DFT results

crystal	system	theory	remark	ΔE_overall (maximum of later-state minus earlier-state energy, incl. desorption) [eV]
Si(100)-(2×1), with one Cl on each dimer atom	etch step (*Si)2(*SiCl)SnCl → the surface without it + SnCl2(g) (SnCl2 leaving, with its neighbour's Cl; Sn in place of the reacting Si atom), 1.18 nm² cell	rev-vdW-DF2//r2SCAN+rVV10	r2SCAN+rVV10 missed its lab check on barriers; for the first to leave a perfect terrace; other bonds change too; the saddle may be that of another motion	3.85